First-principles data

We ran PBEsol on tetragonal TiMnS8 (P422, tetragonal) and found that its density of states within about 0.2 eV of the Fermi level is 0.237 states/eV per atom.
When tetragonal Ag4Mg5Tl (P4/mmm, tetragonal) (biaxially strained by +4.5% in the (001) plane) is calculated with HSE06, the density of states within about 0.2 eV of the Fermi level is 0.287 states/eV per atom.
When tetragonal CuSbAs2 (I-42d, tetragonal) (biaxially strained by +3% in the (001) plane) is calculated with WC, the density of states within about 0.2 eV of the Fermi level is 0.175 states/eV per atom.
When L12 PtCu3 (biaxially strained by +2% in the (110) plane) is calculated with rSCAN, the density of states within about 0.2 eV of the Fermi level is 0.394 states/eV per atom.
We ran MS-B86bl on hexagonal CoIn8 (P-62m, hexagonal) (biaxially strained by +0.75% in the (0001) plane) and found that its density of states within about 0.2 eV of the Fermi level is 0.440 states/eV per atom.
We ran r2SCAN+rVV10 on tetragonal PtPd5As (P4/mmm, tetragonal) (biaxially strained by -1.5% in the (001) plane) and found that its density of states within about 0.2 eV of the Fermi level is 0.599 states/eV per atom.
When tetragonal Zn8Ag (I4/mmm, tetragonal) is calculated with MGGAC, the density of states within about 0.2 eV of the Fermi level is 0.334 states/eV per atom.
When Zr2PdCu (P4/mmm) (+2% uniaxial strain along [110]) is calculated with TPSS, the density of states within about 0.2 eV of the Fermi level is 1.097 states/eV per atom and the mean Fermi velocity is 3.357 10⁵ m/s.
When monoclinic WN (C2/m, monoclinic) is calculated with PBEsol, the density of states within about 0.2 eV of the Fermi level is 0.201 states/eV per atom, the mean Fermi velocity is 5.868 10⁵ m/s and the energy relative to the P63mc structure is 127.4 meV/atom.
When trigonal K2IrF6 (P-3m1, trigonal) is calculated with r2SCAN, the density of states within about 0.2 eV of the Fermi level is 0.801 states/eV per atom, the spin polarisation near the Fermi level is -99.97 % and the largest spin moment on one atom is 0.710 μB.
We ran SG4 on AgCuCoSn (Pmmm) (+3% shear strain between [010] and [100]) and found that its density of states within about 0.2 eV of the Fermi level is 0.643 states/eV per atom, its mean Fermi velocity is 3.644 10⁵ m/s, its energy relative to the unstrained cell is 3.875 meV/atom and its shear stress is 2.872 GPa.
When Ag2Sb2SeS5 (Cm) (at 1.5 GPa) is calculated with LDA, the density of states within about 0.2 eV of the Fermi level is 0.487 states/eV per atom.